DFT results

Task: estimate the r2SCAN on HSE06 geometries result for a gold atom occupying a magnesium lattice site (AuMg) in rock salt MgO (charge +1, spin 1, about Oh symmetry, nucleus: Mg with 6 O at 2.07 to 2.14 Å, 3.02 Å from the atom with the most spin, mean of 12 alike) (remark: the isotropic part lacks core polarization).
Answer: isotropic hyperfine constant a(²⁵Mg) 0.47 MHz and b(²⁵Mg) = (A∥ − a)/2 -0.09 MHz